Computed values

| compound | space group | case | theory | remark | result |
|---|---|---|---|---|---|
| first transition state for cleavage of the Si–O bond in the SiO$_{2}$ cluster model Si(OSiH$_{3}$)$_{2}$(OH)-OSiH$_{3}$ by H$_{2}$F$_{3}$⁻ in aqueous solution | - | 3 further explicit waters, etchant at 1 mol/L, associative path; at this point: Si-F forms and 2 H transfers | B3LYP-D4/C-PCM | - | Si-O distance (bond to the leaving group) 1.704 Å; magnitude of the imaginary frequency 122 cm-1; Si-F distance (forming bond) 2.102 Å; angle between the forming bond and the bond to the leaving group 179 degrees |
| Cu_6 on TiN(111) whose next N layer is fully replaced by O | - | lowest heaped or upright form | r2SCAN+rVV10 | an idealized termination | shortest Cu-Cu distance within the cluster 2.25 Å; shortest distance to a surface O atom 1.85 Å; net Bader charge on the cluster 1.42 e; net Hirshfeld spin moment on the cluster 0.0 μB; adhesion energy against the free cluster frozen in this shape (positive if bound) 4.63 eV |
| Os2Al3 | I4/mmm | Cl substituting for Al, the 4e Al site | LAK + defect scattering theory | not checked against measurements; spin-orbit coupling would change it | residual resistivity in the dilute limit (averaged over directions) 38.5 μΩ cm per at.% |
| InGaZnO$_{4}$ quenched into the amorphous state at 3 K ps⁻¹ | - | Zn atom (bonded to 4 O; 2.12 Å from the defect) at an O vacancy holding two H (charge +2; as one H on metal and a hydroxyl; the missing O was bonded to 2 In and 1 Zn; nearest metals In at 2.1 Å, Zn at 2.1 Å, In at 2.2 Å, Ga at 2.9 Å and Zn at 3.4 Å) | DFT (r2SCAN) | such values missed their lab check; a learned potential made the glass | quadrupole coupling C_Q of ⁶⁷Zn 28.4 MHz; field-gradient asymmetry η 0.70 |
| SiH$_{2}$F* → SiHF* + H* on Ru(0001) | - | - | rev-vdW-DF2 | this method missed its lab check | activation barrier from the adsorbed reactant 0.01 eV |
| PCl$_{3}$/α-cristobalite SiO$_{2}$(101), surface groups: 2.4 OSiMe3 nm⁻² + 2.4 OH nm⁻² | - | coverage 0.61 per nm², intact | r2SCAN+rVV10 | distant slab atoms move, so it may depend on the cell's size; one of several forms of this termination | net Bader charge on the adsorbate 0.00 e; vacuum level shift on adsorption 0.06 eV |
| O_i defect in amorphous In-Zn oxide, cation ratio In:Zn = 5:1 | - | at a site where it rests at charge 0 as a peroxide ion, with O bonded to In at 2.11 Å, In at 2.17 Å, and O bonded to In at 2.12 Å, In at 2.16 Å | DFT (r2SCAN) | a learned potential made the glass; not checked against measurements, and a related check on crystals missed; a single hole may be bound too weakly; one site in one model; includes a lasting rearrangement of the glass; a lower form of another sort isn't counted | transition level below conduction band (0/-1) -0.16 eV; transition level below conduction band (-1/-2) 0.92 eV; transition level above valence band (0/-1) 1.19 eV; transition level above valence band (-1/-2) 0.11 eV |
| the gas-phase dissociation InCl2(NH2)⁺ → InCl(NH2) + Cl⁺ | - | - | ωB97M-V//ωB97X-D3(BJ) | not checked against measurements | dissociation energy at 0 K 7.50 eV |
| O vacancy with added H near the amorphous HfO$_{2}$/amorphous In$_{3}$GaZn$_{2}$O$_{8}$ interface | - | 2.9 Å into the amorphous In3GaZn2O8 from interface 1 | DFT (r2SCAN) | one site in one model; one charge is only metastable; the glass itself may hold the carrier; the passivant doesn't stay bonded at the defect; includes a wider rearrangement of the stack; its depth differs with its charge; the same calculation in HSE06 missed its lab check | transition level above valence band of amorphous In3GaZn2O8 (+3/+1) 1.67 eV |
| a 4-atom Pt cluster on monolayer WSe2 | - | unreacted with the surface | HSE06+D3(BJ)//r2SCAN+rVV10 | the same calculation in r2SCAN+rVV10 missed its lab check | energy of the heaped or upright form less the flat-lying form -1.53 eV |
| dissociation step *CH$_{3}$CHCHN(CH$_{3}$)CH$_{3}$ → *N(CH$_{3}$)$_{2}$ + *CH$_{3}$CHCH on the (111) facet of NiSi terminated by both Ni and Si | - | - | harmonic transition-state theory on r2SCAN+rVV10//rev-vdW-DF2 | the same calculation in rev-vdW-DF2 missed its lab check on barriers | log10 of the forward rate constant in s⁻¹ (200 °C) 4.8; log10 of the forward rate constant in s⁻¹ (300 °C) 6.4; log10 of the forward rate constant in s⁻¹ (400 °C) 7.6; log10 of the backward rate constant in s⁻¹ (300 °C, per site at unit coverages) -5.3; log10 of the reaction probability per collision from the gas (300 °C) 0.0 |
| SiH4 adsorbed on GaN(0001), with three F for every four top Ga atoms | - | coverage 0.95 per nm², reacted: split into SiH3 (on F) and H (on Ga), 1 Si-H bond opened | ωB97M-V//r2SCAN+rVV10 | not checked against measurements; the slab has an unscreened polarization field; other products may be lower | reactive adsorption energy from the gas (negative if exothermic) -1.42 eV |
| parallel bilayer of Bi2Se3 on InSe in AbbA AbCaB stacking | - | sites lettered from the bottom, anions in capitals, strained to a common lattice | r2SCAN+rVV10 | not checked against measurements | energy relative to AbbA BcAbC stacking 95.12 meV per unit cell; interlayer spacing between the facing atomic planes 3.787 Å; electrostatic potential step (vacuum above minus below) -26.6 mV |
| gas-phase reaction Si3H8 → SiH(SiH3)2 + H | - | - | a collision-limit estimate on ωB97M(2)//PBE0-D3(BJ) | not checked against measurements | log10 of an upper bound on the high-pressure rate constant in s⁻¹ (200 °C) -23.1; log10 of an upper bound on the high-pressure rate constant in s⁻¹ (300 °C) -16.1; log10 of an upper bound on the high-pressure rate constant in s⁻¹ (400 °C) -11.1 |
| B-tantalum pentoxide | - | B$_{\mathrm{i}}$ | r2SCAN with HSE06 band edges + a polaron self-interaction correction | a lower state may be missing | zero phonon line (hole capture at charge +2) 3.96 eV; relaxation energy (hole capture at charge +2) 0.82 eV; mean phonon energy (hole capture at charge +2) 90 meV; lower bound on the Huang Rhys factor (hole capture at charge +2) 9.1; classical barrier to nonradiative capture (hole capture at charge +2) 3.02 eV; emission width at 300 K (hole capture at charge +2) 0.66 eV |
| layered hexagonal (held flat) Al0.75Sc0.25N with compensating vacancies on 4.17% of the cation sites and compensating vacancies on 4.17% of the N sites | - | stress-free, one quasi-random Al34Sc12N46 cell | DFT (LDA) | - | lattice constant a 3.374 Å; lattice constant c 4.224 Å |